Task: estimate the r2SCAN+rVV10 result for the band of the skeletal bend at C bonded to three C and Hf (mixed with the C-C stretch of CH3 bonded to C; the higher in wavenumber of 2 such; 2 modes per cell) at the reacting site after the step O-H* + Hf(MeCp)2Me(OMe) → O-Hf(MeCp)Me(OMe)* + MeCpH on alpha-cristobalite SiO$_2$ (101) surface carrying 4.9 × 10¹⁴ single silanols/cm² (1.6 nm² cell) (remark: such values missed their lab check in r2SCAN+rVV10; the product may have lower forms).
Answer: harmonic vibrational frequency (intensity-weighted average) 641 1/cm and harmonic wavenumber after deuteration (H → D) 575 1/cm

Q: What does r2SCAN+rVV10 give for the band of the rock of CH3 bonded to C (mixed with the bend of CH bonded to two C and N; C-C stretch of CH3 bonded to C; the 2nd highest in wavenumber of 8 such; 4 modes per cell) at the reacting site after the step SiH3(NiPr2) → SiH3* + NiPr2* on adsorbate-free Mo(110) (1.1 nm² cell) (remark: such values missed their lab check in r2SCAN+rVV10; the product may have lower forms)?
A: The harmonic vibrational frequency (intensity-weighted average) is 1120 1/cm and the harmonic wavenumber after deuteration (H → D) is 889 1/cm.

Q: What does DFT (PBEsol) give for the band of the skeletal bend at N bonded to two C and two Ru (the higher in wavenumber of 2 such; one mode per cell) at the reacting site after the step SiMe3(NMe2) → SiMe3* + NMe2* on Ru(0001), with a quarter layer of O in hcp hollows (2×2) (1.0 nm² cell) (remark: such values missed their lab check in r2SCAN+rVV10; the product may have lower forms)?
A: The harmonic wavenumber is 537 1/cm.

Q: What does r2SCAN+rVV10 give for a gain peak (mostly the symmetric C-H stretch of CH3 bonded to Si) in the infrared difference spectrum (after less before, reacting groups only, field normal to the surface, 20 cm-1 line width) of the step O-H* + SiMe3(NMe2) → O-SiMe3* + HNMe2 on OH-terminated amorphous InGaZnO$_4$ (6.9 OH nm⁻²) (1.2 nm² cell) (remark: such values missed their lab check in r2SCAN+rVV10; one small patch, and a learned potential made the glass; the product may have lower forms)?
A: The harmonic wavenumber is 3009 1/cm.